Calculated properties

clean Ru(0001), reaction HfCpCl3 → Hf(C5H5)Cl2* + Cl* (HfCpCl3 = trichloro(cyclopentadienyl)hafnium) at a full inhibitor layer of bis(dimethylamino)dimethylsilane (bound by SiMe2(NMe2)2 → SiC6H17N2* + ½ H2; 1.9 per nm²), 10 Pa gas pressure, 1.57 nm² cell | transition-state theory on r²SCAN+rVV10 (remark: not checked against measurements; from a constrained structure, not a true saddle; the inhibitors move aside, over an unknown barrier; the top may be a constrained point on the way into the layer; with estimated vibrations) | log10 of the site-normalised net rate (s⁻¹) at 150 °C, parallel reactions not considered -8.6 | log10 of the site-normalised net rate (s⁻¹) at 250 °C, parallel reactions not considered -7.3 | log10 of the site-normalised net rate (s⁻¹) at 350 °C, parallel reactions not considered -6.4
a-SiO2 slab with 4.1 surface OH per nm², reaction [C8H17O3P]H* + Ru(EtCp)2 → [C8H17O3P]Ru(EtCp)* + EtCpH (Ru(EtCp)2 = bis(ethylcyclopentadienyl)ruthenium) at a full inhibitor layer of octylphosphonic acid (bound by OctPO3H2 + OH* → PC8H18O3* + H2O; 4.1 per nm²), less one molecule per cell,, surface cell area 1.45 nm² | ωB97M-V//r²SCAN+rVV10 (remark: not checked against measurements; one patch of a glass that a learned potential made; the reference layer relaxed to a lower form; the slab has a lower form) | adsorbed-product state energy with respect to the isolated reactants 1.51 eV
bare NiSi(010) surface, indexed in Pnma with b as the shortest axis, MoCl5 adsorbed on a full inhibitor layer of butanethiol (bound by BuSH → C4H9S* + H*; 4.4 per nm²), less one molecule per cell,, surface cell area 1.13 nm² | transition-state theory on r²SCAN+rVV10 (remark: not checked against measurements; the reference layer relaxed to a lower form; the slab has a lower form; with estimated vibrations) | Arrhenius activation energy of molecular desorption at 400 °C 1.97 eV | log10 of the pre-exponential for desorption of the adsorbed molecule without reaction, in s⁻¹, at 400 °C 17.5 | log10[k_des,mol (s⁻¹)] at 250 °C -1.5 | log10[k_des,mol (s⁻¹)] at 400 °C 2.8 | log10[k_des,mol (s⁻¹)] at 550 °C 5.5
OH/H-terminated Si0.5Ge0.5(100) (Si-OH and Ge-H on every dimer, alternating from side to side along the row), full inhibitor layer of butanethiol (bound by BuSH → C4H9S* + H*, opening a bond of the surface), grafting density 1.6 molecules/nm², 1.22 nm² simulation cell | HSE06-D3(BJ)//r²SCAN+rVV10 (remark: r2SCAN+rVV10 missed its lab check on layers' densities and losses; one more molecule would fit; this layer may not form) | mean reaction energy, ΔE_rxn, per molecule -1.01 eV
bare cubic TaN(100), distorted, full inhibitor layer of acetic acid (bound by AcOH → C2H3O2* + ½ H2), 1.54 nm² cell, 5.2 molecules per nm² | r²SCAN+rVV10 (remark: its electronic state is in doubt; r2SCAN+rVV10's magnetism here may be an artefact) | maximum gap diameter in the layer after loss of its most weakly bound molecule 4.2 Å | fraction of the surface shadowed by the molecules' van der Waals spheres 0.83 | maximum gap diameter, d_max 1.3 Å | average adsorbate height above the surface (to the top atom of each molecule) 4.0 Å
amorphous Al2O3 with 7.2 OH per nm², Mo(CO)6 adsorbed on a full inhibitor layer of butyltrihydroxysilane (bound by Si(nBu)(OH)3 + OH* → SiC4H11O3* + H2O; 3.6 per nm²), 1.11 nm² cell | optB88-vdW//r²SCAN+rVV10 (remark: not checked against measurements; one patch of a glass that a learned potential made; the reference layer relaxed to a lower form; the slab has a lower form) | energy change on adsorption of the intact molecule (negative if bound) -0.71 eV
bare Cu(111), bis(hexafluoroacetylacetonato)copper adsorbed on a full inhibitor layer of aniline (bound by aniline → C6H6N* + ½ H2; 5.4 per nm²), less one molecule per cell,, 1.48 nm² cell | transition-state theory on rev-vdW-DF2//r²SCAN+rVV10 (remark: not checked against measurements; crowded by its periodic images; with estimated vibrations) | Arrhenius activation energy of molecular desorption at 250 °C 0.82 eV | log10[k_des,mol (s⁻¹)] at 150 °C 9.0 | log10[k_des,mol (s⁻¹)] at 250 °C 10.9 | log10[k_des,mol (s⁻¹)] at 350 °C 12.1
clean (100)-oriented TiN surface, reaction C4H10O3P* + H2O → BuPO3H2 + OH* at a full inhibitor layer of butylphosphonic acid (bound by BuPO3H2 → PC4H10O3* + ½ H2; 5.6 per nm²), 10 Pa gas pressure, 1.78 nm² cell | transition-state theory on r²SCAN+rVV10 (remark: this method missed its lab check on layers' densities and losses; a higher saddle may lie on the way) | log kb (base 10, backward reaction, s⁻¹) at 250 °C 9.1 | log10 of the reaction probability at 250 °C -18.3
clean Co(0001), reaction Ru(EtCp)2 → C14H17Ru* + H* (by C-H scission; Ru(EtCp)2 = bis(ethylcyclopentadienyl)ruthenium) at a full inhibitor layer of trimethoxy(propyl)silane (bound by Si(nPr)(OMe)3 → SiC6H15O3* + ½ H2; 1.4 per nm²), 10 Pa gas pressure, 1.47 nm² cell | transition-state theory on optB88-vdW//r²SCAN+rVV10 (remark: not checked against measurements; an unconfirmed saddle; the inhibitors move aside, over an unknown barrier; with estimated vibrations) | log kb (base 10, backward reaction, s⁻¹) at 250 °C 5.8 | log10 of the reaction probability at 250 °C -2.8
clean Mo(110), reaction Ru(cymene)(chd) → C16H21Ru* + H* (by C-H scission; Ru(cymene)(chd) = (1,3-cyclohexadiene)(p-cymene)ruthenium), 10 Pa gas pressure, 1.12 nm² cell | transition-state theory on rev-vdW-DF2//r²SCAN+rVV10 (remark: this method missed its lab check on sticking probabilities; assumes that the H is carried off; crowded by its periodic images; the adsorbed molecule has a nearly broken bond) | log10 of the site-normalised net rate (s⁻¹) at 150 °C, parallel reactions not considered -5.5 | log10 of the site-normalised net rate (s⁻¹) at 250 °C, parallel reactions not considered -2.0 | log10 of the site-normalised net rate (s⁻¹) at 350 °C, parallel reactions not considered 0.3 | log10 of the site-normalised net rate (s⁻¹) at 450 °C, parallel reactions not considered 2.1
aminated m-HfO2(001) slab carrying bridge-bonded NH2 (3.8 nm⁻²) and bridge-bonded OH (3.8 nm⁻²), reaction [C6H6N]* + MoO2Cl2 → Cl* + [C6H6N]MoO2Cl at a full inhibitor layer of aniline (bound by aniline + NH2* → C6H6N* + NH3; 3.8 per nm²), 10 Pa gas pressure, 1.06 nm² cell | transition-state theory on rev-vdW-DF2//r²SCAN+rVV10 (remark: not checked against measurements; an unconfirmed saddle; the slab has a lower form; with estimated vibrations) | Arrhenius activation energy for reaction from the adsorbed state (400 °C) 1.15 eV | log10[k(400 °C)/s⁻¹] for the adsorbed precursor state reacting 3.2 | log kb (base 10, backward reaction, s⁻¹) at 400 °C 7.2 | log10 of the reaction probability at 400 °C -11.2
clean W(110), reaction MoCl5 → MoCl4* + Cl* at a full inhibitor layer of acetone (bound by acetone → C3H5O* + ½ H2; 4.7 per nm²), surface cell area 1.48 nm² | r²SCAN+rVV10 (remark: not checked against measurements; an unconfirmed saddle; the inhibitors move aside, over an unknown barrier) | transition-state energy relative to the separated reactants -1.41 eV | ΔETS, inhibited minus uninhibited surface, each at its best site 5.35 eV